## MgF2 (110) [P42/mnm]/PtO2 (110) [Pnnm] stack
r2SCAN+rVV10 with HSE06 band edges results
band offset VBM(MgF2) − VBM(PtO2): -3.40 eV
band offset CBM(MgF2) − CBM(PtO2): 4.12 eV

## SrMoO4 (101) [I41/a]/Ag2BaS2 (10-11) [P-3m1] stack
r2SCAN+rVV10 with HSE06 band edges results
band offset VBM(SrMoO4) − VBM(Ag2BaS2): -2.76 eV
band offset CBM(SrMoO4) − CBM(Ag2BaS2): 0.43 eV

## GeTe (111) [Fm-3m]/InSe (0001) [P-6m2] stack
r2SCAN+rVV10 with HSE06 band edges results
band offset VBM(GeTe) − VBM(InSe): 1.23 eV
band offset CBM(GeTe) − CBM(InSe): 0.41 eV

## I-42d ZnSnSb2(100) on F-43m InAs(100), fit 3
HSE06 hybrid DFT results
remark: not checked against measurements
band offset VBM(ZnSnSb2) − VBM(InAs): 0.66 eV
band offset CBM(ZnSnSb2) − CBM(InAs): 0.74 eV

## I-42d CuAlSe2(110) on F-43m CuBr(110)
HSE06 hybrid DFT results
remark: this method missed its lab check
band offset VBM(CuAlSe2) − VBM(CuBr): -0.03 eV
band offset CBM(CuAlSe2) − CBM(CuBr): 0.10 eV